First-principles data

Crystal	System	Method	Remark	Result
stepped Ru(10-15) with one Ru atom at a depth of 0.8 Å replaced by Hf	-	BEEF-vdW on rescaled rev-vdW-DF2 geometries	the same calculation in rev-vdW-DF2 missed its lab check on pure metals	substitutional energy of Hf at the Ru site (μ_Hf and μ_Ru from the pure solids) -1.68 eV; segregation energy E_seg with respect to the same type of site at a depth of 3.9 Å (negative if this site is favoured) -0.73 eV
Ni_Si in the topmost plane of tetragonal WSi2(112) (Si termination)	-	BEEF-vdW on rescaled rev-vdW-DF2 geometries	the same calculation in rev-vdW-DF2 missed its lab check on pure metals; metastable, as the impurity lies lower away from the site	energy change on replacing one Si with Ni (solid Si and ferromagnetic solid Ni reservoirs) 0.50 eV; segregation energy E_seg with respect to the same type of site at a depth of 4.4 Å (negative if this site is favoured) -0.93 eV
Pt in place of one Mo atom 0.1 Å below the Mo/Si-terminated tetragonal MoSi2(110) surface	-	rev-vdW-DF2	this method missed its lab check on pure metals	substitutional energy of Pt at the Mo site (μ_Pt and μ_Mo from the pure solids) -1.31 eV; segregation energy E_seg with respect to the same type of site at a depth of 4.6 Å (negative if this site is favoured) -3.11 eV
Sb in place of one Co atom 0.1 Å below the Co/Si-terminated CoSi(100) surface	Sb relaxes off the site	r2SCAN+rVV10 on rescaled rev-vdW-DF2 geometries	the same calculation in rev-vdW-DF2 missed its lab check on pure metals; the slab may have a lower magnetic state; the clean slab may be magnetic; metastable, as the impurity lies lower away from the site	reaction energy for substituting Sb for Co, consuming SbH3(g) and releasing 3/2 H2(g) and ferromagnetic Co(s) -1.13 eV
Si-terminated PtSi(011) with one Pt atom 1.0 Å below the surface replaced by O	axes b < a < c, O relaxes off the site	RPBE on rescaled rev-vdW-DF2 geometries	the same calculation in rev-vdW-DF2 missed its lab check on pure metals	O-for-Pt substitutional energy with μ(O) = E(H2O, gas) − E(H2, gas) and μ(Pt) = E(solid Pt) per atom 0.76 eV; segregation energy E_seg with respect to the same type of site at a depth of 4.0 Å (negative if this site is favoured) -0.87 eV
P_Co defect 1.9 Å beneath the Co/Si-terminated (110) surface of CoSi2	-	r2SCAN+rVV10 on rescaled rev-vdW-DF2 geometries	the same calculation in rev-vdW-DF2 missed its lab check on pure metals	reaction energy for substituting P for Co, consuming PH3(g) and releasing 3/2 H2(g) and ferromagnetic Co(s) 1.19 eV; segregation energy E_seg with respect to the same type of site at a depth of 3.8 Å (negative if this site is favoured) -0.16 eV
substitutional C at a site 1.8 Å below the Rh(100) surface	C relaxes off the site	rev-vdW-DF2	this method missed its lab check on pure metals	ΔEf(C_Rh) vs. CH4(g) − 2 H2(g) and solid Rh 2.06 eV; segregation energy E_seg with respect to the same type of site at a depth of 3.7 Å (negative if this site is favoured) -1.52 eV
W in place of one Si atom 5.3 Å below the Si-terminated ZrSi2(021) surface	axes c < a < b, W relaxes off the site	rev-vdW-DF2	this method missed its lab check on pure metals	substitutional energy of W at the Si site (μ_W and μ_Si from the pure solids) 3.25 eV
Al substituting for one Ru atom at a depth of 4.2 Å in Ru/Si-terminated RuSi(110) (CsCl structure)	-	r2SCAN+rVV10 on rescaled rev-vdW-DF2 geometries	the same calculation in rev-vdW-DF2 missed its lab check on pure metals	substitutional energy of Al at the Ru site (μ_Al and μ_Ru from the pure solids) 2.58 eV
Zn substituting for one Al atom in the top layer of Al/Ir-terminated IrAl(110)	-	RPBE on rescaled rev-vdW-DF2 geometries	the same calculation in rev-vdW-DF2 missed its lab check on pure metals	substitutional energy of Zn at the Al site (μ_Zn and μ_Al from the pure solids) 1.06 eV; segregation energy E_seg with respect to the same type of site at a depth of 4.4 Å (negative if this site is favoured) -0.30 eV
Ge in place of one N atom 4.8 Å below the N-terminated ε-TaN(10-11) surface	-	rev-vdW-DF2	this method missed its lab check on pure metals	substitution energy (Ge taken from solid Ge, N returned to gaseous NH3 minus 3/2 H2) 6.42 eV
Ag in place of one Si atom 4.4 Å below the Si-terminated C54-TiSi2(111) surface	axes a < b < c	r2SCAN+rVV10 on rescaled rev-vdW-DF2 geometries	the same calculation in rev-vdW-DF2 missed its lab check on pure metals; the clean surface is partly reconstructed	substitutional energy of Ag at the Si site (μ_Ag and μ_Si from the pure solids) 2.04 eV
one In atom filling a single Al vacancy in the top atomic layer of the Al-terminated (110) facet of Al3Ti	-	r2SCAN+rVV10 on rescaled rev-vdW-DF2 geometries	the same calculation in rev-vdW-DF2 missed its lab check on pure metals	ΔE for host + InH3(g) → host with In in place of one Al + 3/2 H2(g) + Al(s) -2.13 eV; segregation energy E_seg with respect to the same type of site at a depth of 5.4 Å (negative if this site is favoured) -0.80 eV
one Ag dopant at a first-layer Pd lattice site of the Pd(111) slab	-	r2SCAN+rVV10 on rescaled rev-vdW-DF2 geometries	the same calculation in rev-vdW-DF2 missed its lab check on pure metals	substitutional energy of Ag at the Pd site (μ_Ag and μ_Pd from the pure solids) -0.36 eV; segregation energy E_seg with respect to the same type of site at a depth of 4.5 Å (negative if this site is favoured) -0.29 eV
substitutional Si at the Nb site 3.3 Å below the surface of Si-terminated NbSi2(10-12)	-	BEEF-vdW on rescaled rev-vdW-DF2 geometries	the same calculation in rev-vdW-DF2 missed its lab check on pure metals	substitutional energy of Si at the Nb site (μ_Si and μ_Nb from the pure solids) 3.59 eV; segregation energy E_seg with respect to the same type of site at a depth of 4.1 Å (negative if this site is favoured) -0.51 eV
Si-terminated TaSi2(10-12) with one Ta atom 1.2 Å below the surface replaced by N	N relaxes off the site	RPBE on rescaled rev-vdW-DF2 geometries	the same calculation in rev-vdW-DF2 missed its lab check on pure metals	ΔE for host + NH3(g) → host with N in place of one Ta + 3/2 H2(g) + Ta(s) 3.61 eV; segregation energy E_seg with respect to the same type of site at a depth of 4.2 Å (negative if this site is favoured) -1.65 eV